Computed values

Compound & Space group & Functional & Calculated direct gap E$_g$,dir [eV] \\
\hline
tetragonal Na$_2$LiTaS$_4$ & P$\bar{4}$2m & DSH+SOC & 6.426 \\